Calculated properties

Crystal	Space group	Case	Theory	Remark	Result
rhombohedral Fr3K2AgSb2	R-3m, #166	neutral Sb-on-Ag antisite, 32-atom cell	AK13	-	total magnetization of the cell 2 μB; largest single-site spin moment (m_max) 0.337 μB
cubic Mg2Ge	-	Mo on the Mg site, 1 in 32	TPSS	doubtful: the moment doesn't fit the electron count, so bands are partly filled on this k-mesh	total magnetization of the cell 3.778 μB; largest single-site spin moment (m_max) 2.240 μB
AgBC4N4	P-43m	Al substituting for C, 1 in 16	PBEsol	-	total magnetization of the cell 1 μB; largest single-site spin moment (m_max) 0.596 μB
rhombohedral Sr2RuAgO6	R3, #146	Eu on the Sr site (6-fold site), 1 in 8	HSE06	-	total magnetization of the cell 11 μB; largest single-site spin moment (m_max) 5.925 μB
monoclinic SrY2F8	C2, #5	S on the F site (site 3 of 4), 1 in 24	r²SCAN	-	total magnetization of the cell 1 μB; largest single-site spin moment (m_max) 0.682 μB
rhombohedral V2CrGaO6	R3, #146	neutral vanadium-on-Cr antisite, 40-atom cell	AK13	-	total magnetization of the cell 5.002 μB; largest single-site spin moment (m_max) 2.825 μB
YGe2NbO8	I-4m2	Fe substituting for Ge (site 1 of 2), 1 in 6	SOGGA	doubtful	total magnetization of the cell 4 μB
Ga8TeSe4S3	P3m1	neutral Ga-on-Se antisite (site 2 of 4), 48-atom cell	rVV10	doubtful: the moment doesn't fit the electron count, so bands are partly filled on this k-mesh	total magnetization of the cell 0.636 μB; largest single-site spin moment (m_max) 0.086 μB
orthorhombic CuC2N3	Cmcm, #63	Ir on the Cu site, 25% Ir	HSE06+D3(BJ)	doubtful: the moment doesn't fit the electron count, so bands are partly filled on this k-mesh	total magnetization of the cell 0.889 μB; largest single-site spin moment (m_max) 0.403 μB
monoclinic CoP2O7	C2, #5	Cl on the O site (site 1 of 4), 1 in 21	r²SCAN	-	total magnetization of the cell 14 μB; largest single-site spin moment (m_max) 3.232 μB
M-carbon (C)	C2/m	neutral C vacancy (site 4 of 4), 32-atom cell	PBEsol+D3	-	total magnetization of the cell 2 μB; largest single-site spin moment (m_max) 0.536 μB
monoclinic La2FeAlO6	C2/m, #12	Cd on the Fe site, 1 in 4	HSE06	not the ground state; doubtful: two programs disagree under PBEsol	total magnetization of the cell 14 μB